Zr4N5 (space group I4/m) | DFT-r2SCAN | formation energy from the elements: -1.8 eV/atom
ecandrewsite (zinc metatitanate) | DFT-r2SCAN | lattice contribution to the thermal conductivity at 300 K, maximized over direction (Boltzmann equation, r2SCAN functional): 6.45 W/m-K | proportion of κ_lat remaining with grain-boundary scattering in 50 nm grains at 300 K (r²SCAN meta-GGA): 59.7 %